formula	space group	system	method	remark	result
tetragonal K<sub>2</sub>SnCl<sub>6</sub>	-	uniaxially strained by -1.5% along [001]	rSCAN	doubtful	hole mass (harmonic mean over directions) 1.525 m_e
Al<sub>2</sub>InN<sub>3</sub>	P-3m1	+1% biaxial strain parallel to (0001)	DFT-LDA	-	hole mass (harmonic mean over directions) 0.775 m_e
Ge4SSe7	C2	-	PBE+D3(BJ)	-	hole mass (harmonic mean over directions) 0.499 m_e
ordered W<sub>0.5</sub>Mo<sub>0.5</sub>S<sub>2</sub>	-	isolated sheet, ΔL/L<sub>0</sub> = +1.5% along the in-plane direction orthogonal to a shortest lattice vector, other dimensions clamped	GGA-PBEsol	doubtful	hole mass (harmonic mean over directions) 0.477 m_e
Sc2TaNbO8	P2	-	GGA-PBE	doubtful	hole mass (harmonic mean over directions) 2.590 m_e
ordered Ge<sub>2.5</sub>Si<sub>0.5</sub>N<sub>4</sub>	Pm	-1% biaxial strain parallel to (100)	GGA-PBEsol	doubtful	hole mass (harmonic mean over directions) 4.154 m_e
BaSrZr2O6	Imm2	-2% biaxial strain in the (010) plane	revPBE	doubtful	hole mass (harmonic mean over directions) 2.342 m_e
senarmontite (Sb<sub>2</sub>O<sub>3</sub>)	-	+1% biaxial strain parallel to (001)	r²SCAN+D3(BJ)	doubtful	hole mass (harmonic mean over directions) 2.035 m_e
Na<sub>2</sub>GeO<sub>3</sub>	Cmc2<sub>1</sub>	+2.25% biaxial strain parallel to (001)	GGA-PBEsol	-	hole mass (harmonic mean over directions) 3.276 m_e; energy relative to the unstrained cell 4.873 meV/atom; mean in-plane stress, positive in tension 2.441 GPa
ordered Mg<sub>0.75</sub>Zn<sub>0.25</sub>O	Cm	-	DFT-LDA	-	hole mass (harmonic mean over directions) 2.071 m_e
wurtzite SnC	-	+1.5% biaxial strain parallel to (0001)	PW91	-	hole mass (harmonic mean over directions) 0.169 m_e
SnGe3Se4	-	sheet, +1.6% biaxial strain in its plane	PBE+SOC	-	hole mass (harmonic mean over directions) 0.286 m_e
HgBi2TiO6	P4mm	-	DFT-LDA	-	hole mass (harmonic mean over directions) 1.014 m_e
TiZrO4	R-3m	-	GGA-PBE	-	hole mass (harmonic mean over directions) 0.647 m_e
ordered Ge<sub>0.25</sub>Si<sub>0.75</sub>O<sub>2</sub>	C2/m	uniaxially strained by +2% along [001]	r2SCAN meta-GGA	-	hole mass (harmonic mean over directions) 1.294 m_e
TaVS<sub>5</sub>	P2<sub>1</sub>/m	-	r2SCAN meta-GGA	-	hole mass (harmonic mean over directions) 1.499 m_e
YAlN<sub>2</sub>	R-3m	-	GGA-PBE	-	hole mass (harmonic mean over directions) 0.443 m_e; shear modulus (Hill average) 87.39 GPa; Young's modulus (Hill average) 226.7 GPa; elastic constant C11 328.2 GPa; elastic constant C12 133.4 GPa
Sb2Se2Te	-	sheet, +0.75% biaxial strain in its plane	r2SCAN meta-GGA	-	hole mass (harmonic mean over directions) 0.478 m_e
Mg2Cd3Hg3Te8	P222	-	vdW-DF-cx	-	hole mass (harmonic mean over directions) 0.141 m_e
ordered Ga<sub>0.8</sub>Al<sub>0.2</sub>P<sub>0.8</sub>As<sub>0.2</sub>	Imm2	-1.6% biaxial strain parallel to (001)	GGA-PBEsol	-	hole mass (harmonic mean over directions) 0.214 m_e; energy relative to the unstrained cell 4.730 meV/atom; mean in-plane stress, positive in tension -2.245 GPa
α-NaAlO<sub>2</sub>	R-3m	uniaxially strained by +0.5% along [1-100]	GGA-PBEsol	doubtful	hole mass (harmonic mean over directions) 2.224 m_e
Sc<sub>2</sub>GeSiO<sub>7</sub>	Cm	(001) plane strained biaxially by +1.6%, remaining dimensions unchanged	r²SCAN+rVV10	doubtful	hole mass (harmonic mean over directions) 2.454 m_e
AlB<sub>2</sub>N<sub>3</sub>	Cmc2<sub>1</sub>	+0.8% biaxial strain parallel to (010)	GGA-PBE	doubtful	hole mass (harmonic mean over directions) 1.064 m_e
YSc<sub>2</sub>N<sub>3</sub>	C2/m	-	r2SCAN meta-GGA	-	hole mass (harmonic mean over directions) 0.365 m_e